At the HISS level, a film with its surfaces parallel to the (001) planes of Al8 Fe1 Rh2 (around 11 Å in thickness, indices relative to the ordered structure's axes) (remark: not the ground state) shows a theoretical band gap of 0.0 eV.

According to vdW-DF-cx, a film with its surfaces parallel to the (110) planes of Ca1 Ga1 Sc1 Zn1 (slab thickness of about 7 Å) has a work function of 3.6 eV.

At the PBEsol level, Hf3 Ir4 Ni4 Zr1 [Cm] shows a density of states within about 0.4 eV of the Fermi level of 0.726 states/eV per atom and an energy of mixing from HfIrNi and ZrIrNi in the Cmcm structure of 0.240 meV/atom.

According to PBEsol, the O4 Ti1 V1 (110) surface [Pmma] (thickness t = 6.6 Å) has a mean distance to the nearest neighbour of 1.789 Å, a distance between the film's outermost nuclei of 7.131 Å and a shortest distance between two atoms of 1.591 Å.

At the r²SCAN+SOC level, C5 Hf1 Ta4 [I4/m] (remark: doubtful: it includes the strain energy of another functional's geometry) shows a formation energy of -0.8 eV/atom.

At the HSE06 level, the full-Heusler ScPd2Sn (110) surface (thickness t = 9.2 Å) shows a theoretical band gap of 0.0 eV. In experiments on bulk ScPd2Sn (BiF3 type, Fm-3m), the band gap is 0 eV (a metal, no gap).

According to MACE-MPA-0 (machine-learned potential), the In1 Mg1 Ni1 (100) surface [Pnma] (thickness t = 4.3 Å) has a surface energy of 0.9 J/m2.

According to PET-OMat-S (machine-learned potential), Cs1 K3 Sc4 Te8 [Imm2] has a bulk modulus of 29 GPa.

According to PBEsol, W [Im-3m] has a density of states within about 0.4 eV of the Fermi level of 0.539 states/eV per atom.

At the mBEEF level, LaZr7Si4 [Immm] (close pair) (remark: doubtful: it includes the strain energy of another functional's geometry) shows an interaction energy of the pair (negative for attraction) of -0.180 eV.

According to HSE06, a neutral Sr_Pt center in Ca3 Pt1 Sr1 [Pm-3m] (40-atom cell, chemical potentials of the pure elements) (remark: doubtful: it includes the strain energy of another functional's geometry) has a formation energy of 5.2 eV.

At the r²SCAN level, the (101) surface of IrNiSn4 [P4/mmm] (3.6 Å film) shows a surface energy of 0.8 J/m2.

At the HSE06+D3 level, Bi2 Po2 S1 [R-3m] shows a lattice constant a of 4.303 Å, a lattice constant c of 30.30 Å, a density of 8.899 g/cm³, a mean distance to the nearest neighbour of 3.040 Å and a mean spacing of the layers of 10.10 Å.

According to BLYP, Fe4 Mn1 Ni5 [P4/m] (remark: doubtful: it includes the strain energy of another functional's geometry) has a formation energy of -0.1 eV/atom.

At the vdW-DF-cx level, InGa5S6 [P3m1] shows a theoretical widest gap near the Fermi level of 1.276 eV and a theoretical gap between filled and empty levels of 1.276 eV.

According to PBEsol, the (10-10) surface of Ba2CuZn [P63/mmc] (3.9 Å film) has a work function of 2.7 eV.

At the LDA level, a Mo_Ti center in Pt7 Ti1 [C2/m] (1 out of 4) shows a density of states within about 0.4 eV of the Fermi level of 0.934 states/eV per atom.

According to WC, a (100) film of Ti2ZnAl3 (about 8 Å thick (on the ordered crystal's own axes)) has a work function of 3.8 eV.

According to r²SCAN, K2NaYCl6 [R-3] has a formation energy of -2.4 eV/atom.

At the r²SCAN level, a Bi_Si center in Al1 Mn1 Si1 [I4mm] (1 out of 16) shows a net spin moment of the cell of 1 μB and a largest spin moment on one atom of 0.315 μB.

At the MS-B86bl level, a Ti_Ta center in Al4 Ir5 Ta1 [P4/mmm] (1 out of 4) (remark: doubtful: it includes the strain energy of another functional's geometry) shows a substitution energy of -0.3 eV.

According to optB86b-vdW, an Au_Mg center in C1 Mg1 N2 [P63/mmc] (1 out of 18) has a net spin moment of the cell of 0.998 μB and a largest spin moment on one atom of 0.384 μB.

At the r²SCAN level, a neutral Al_Sb center (next to 1 Al and 3 In) in Al5 In1 P4 Sb2 [P3m1] (48-atom simulation cell) shows a mean outward shift of the defect site's first shell of neighbours of -0.120 Å and a largest shift of a host atom of 0.237 Å.

At the PET-OMat-S (machine-learned potential) level, Si substituting for As (site 3 of 6) in GaAl3B2As6 [P3m1] (1 in 24) shows a substitution energy of 1.7 eV.

At the HSE12s level, Sr2Au2Al [Fdd2] shows a density of states within about 0.4 eV of the Fermi level of 0.507 states/eV per atom.

According to MS0, the B1 La1 N1 Rh1 (001) surface [P4/nmm] (thickness t = 14.9 Å) (remark: doubtful: it includes the strain energy of another functional's geometry) has a surface energy of 0.9 J/m2.

According to PET-OMat-S (machine-learned potential), a neutral v_Mo center in Ga2 Mo1 Ni9 [P4/mmm] (48-atom cell, chemical potentials of the pure elements) has a formation energy of 1.6 eV.

At the HSE06 level, C1 Cr2 N3 W2 [P-6m2] shows a density of states within about 0.4 eV of the Fermi level of 0.408 states/eV per atom, a shear modulus (Hill average) of 241.5 GPa, a Young's modulus (Hill average) of 600.2 GPa, an elastic constant C11 of 734.5 GPa, an elastic constant C12 of 176.3 GPa and an elastic constant C13 of 198.5 GPa.

At the HISS level, a neutral O vacancy (site 1 of 4) in Sr3Al2Hf3O12 [R3] (40-atom cell) shows a theoretical widest gap near the Fermi level of 3.156 eV and a theoretical gap between filled and empty levels of 3.035 eV.

According to PBEsol, Cu1 Lu1 Se3 Sr1 [Cmcm] has a bulk modulus of 55 GPa.

At the PBEsol level, a neutral v_K center in Cl2 F2 K1 Mn1 [C2/m] (24-atom cell, chemical potentials of the pure elements) (remark: not the ground state) shows a formation energy of 4.4 eV.

According to rVV10, a Bi_Sn center in Al1 Mg1 Sn2 Sr1 [I-4m2] (1 out of 10) has a density of states within about 0.4 eV of the Fermi level of 0.370 states/eV per atom.